Computed values

Q: What does GGA-PBEsol give for Pd substituting for Rh in LaRhSi3 (I4mm) (11.1% Pd)?
A: The unit-cell parameter a is 4.248 Å, the unit cell dimension c is 9.778 Å, the average bond length at the dopant site (5 nearest neighbors) is 2.419 Å and the relative change in volume per atom is 0.239 %.